DFT results

Compound & Space group & Case & Method & Remark & Result \\
\hline
(10$\bar{1}$0) C14 TaV$_{2}$ surface & - & 4.4-Å-thick slab & HSE & doubtful: it includes the strain energy of another functional's geometry & surface energy 3.12 J/m2 \\
IrNb$_{2}$Rh & P4/mmm & neutral H at an interstitial site ($\mathrm{H_{i}}$), 32 atoms per supercell & r²SCAN & - & largest shift of a host atom 0.064 Å \\